| Compound | Space group | Case | Functional | Surface formation energy [J/m2] |
|---|---|---|---|---|
| Al5P4As | Cm | (010) surface, 3.9 Å film | HSE06 | 0.75 |